ZrTi3N4 (Cmmm)
functional: DFT (r2SCAN)
DOS at the Fermi level: 0.42 per eV per atom

Co3Fe (#129)
functional: DFT (r2SCAN)
elastic tensor component C11: 291 GPa
elastic tensor component C12: 157 GPa
elastic tensor component C13: 157 GPa
elastic tensor component C33: 298 GPa
elastic tensor component C44: 154 GPa
elastic tensor component C66: 156 GPa

SnMn2O4 (#74)
functional: r2SCAN+U
elastic tensor component C44: 73.1 GPa
elastic tensor component C55: 60.8 GPa
elastic tensor component C66: 34.2 GPa

Gd3MgO (Pm-3m)
functional: DFT (r2SCAN)
shear modulus: 39.8 GPa
tensile modulus: 99.6 GPa
Poisson's ratio ν: 0.25
ρ: 7.27 g/cm3
bulk modulus: 66.8 GPa
universal elastic anisotropy index: 0.08

GaCo3Mg2 (#194)
functional: DFT (r2SCAN)
shear modulus: 64.3 GPa
tensile modulus: 163 GPa
Poisson's ratio ν: 0.27
ρ: 5.89 g/cm3
bulk modulus: 117 GPa
universal elastic anisotropy index: 0.46

WV2Br12 (#12)
functional: r2SCAN+U+rVV10
shear modulus: 10.8 GPa
tensile modulus: 26.8 GPa
Poisson's ratio ν: 0.24
ρ: 4.84 g/cm3
bulk modulus: 16.8 GPa
universal elastic anisotropy index: 0.53

ReSm2O5 (#85)
functional: DFT (r2SCAN)
average Bader volume of Sm: 14.9 Å^3
average Bader volume of Re: 12.4 Å^3
average Bader volume of O: 13.0 Å^3

ScZrAl2 (Amm2)
functional: DFT (r2SCAN)
average QTAIM charge of Sc: 1.34 e
average QTAIM charge of Zr: 0.82 e
average QTAIM charge of Al: -1.08 e